DFT results

Calculations on C10H14Cl2F5N3Ti in C2/c with r2SCAN+rVV10 yield an electron DOS effective mass of 14 m_e, an effective density of states in the conduction band at room temperature of 1.3e+21 per cm³, an energy distance from the lowest conduction band to the next of 0.00 eV, an effective mass of holes of 3.9 m_e, a valence band DOS mass of 6.4 m_e and an effective density of states in the valence band at room temperature of 4e+20 per cm³.

Calculations on ZnHfN2 in I41/amd with r²SCAN yield an electron DOS effective mass of 0.57 m_e, an effective density of states in the conduction band at room temperature of 1.1e+19 per cm³, an energy distance from the lowest conduction band to the next of 0.01 eV, an effective mass of holes of 0.60 m_e, a valence band DOS mass of 1.7 m_e and an effective density of states in the valence band at room temperature of 5.7e+19 per cm³.

With r²SCAN, we obtain for CaMg(TeO3)2 in C2/c an electron DOS effective mass of 3.7 m_e, an effective density of states in the conduction band at room temperature of 1.8e+20 per cm³, an energy distance from the lowest conduction band to the next of 0.00 eV, an effective mass of holes of 2.2 m_e, a valence band DOS mass of 2.2 m_e and an effective density of states in the valence band at room temperature of 8.4e+19 per cm³.

Calculations on Ba2In2O5 (barium indium oxide) in Pmm2 with r²SCAN yield an electron DOS effective mass of 0.28 m_e, an effective density of states in the conduction band at room temperature of 3.7e+18 per cm³, an energy distance from the lowest conduction band to the next of 2.70 eV, an effective mass of holes of 0.69 m_e, a valence band DOS mass of 1.7 m_e and an effective density of states in the valence band at room temperature of 5.6e+19 per cm³.

With r2SCAN+rVV10, we obtain for C15H8O4 in P-1 an electron DOS effective mass of 3.0 m_e, an effective density of states in the conduction band at room temperature of 1.3e+20 per cm³, an energy distance from the lowest conduction band to the next of 0.64 eV, an effective mass of holes of 9.3 m_e, a valence band DOS mass of 5.9 m_e and an effective density of states in the valence band at room temperature of 3.6e+20 per cm³.

Calculations on C13H17NO in P21 with r2SCAN+rVV10 yield an electron DOS effective mass of 6.7 m_e, an effective density of states in the conduction band at room temperature of 4.4e+20 per cm³, an energy distance from the lowest conduction band to the next of 0.00 eV, an effective mass of holes of 9.8 m_e, a valence band DOS mass of 6.5 m_e and an effective density of states in the valence band at room temperature of 4.1e+20 per cm³.

With r2SCAN+rVV10, we obtain for Tl2Ag2GeTe4 in Fmm2 an electron DOS effective mass of 0.32 m_e, an effective density of states in the conduction band at room temperature of 4.6e+18 per cm³, an energy distance from the lowest conduction band to the next of 1.19 eV, an effective mass of holes of 0.35 m_e, a valence band DOS mass of 0.69 m_e and an effective density of states in the valence band at room temperature of 1.4e+19 per cm³.

Calculations on AgCuAl2Te4 in I-4 with r2SCAN+rVV10 yield an electron DOS effective mass of 0.15 m_e, an effective density of states in the conduction band at room temperature of 1.5e+18 per cm³, an energy distance from the lowest conduction band to the next of 0.31 eV, an effective mass of holes of 0.64 m_e, a valence band DOS mass of 0.76 m_e and an effective density of states in the valence band at room temperature of 1.7e+19 per cm³.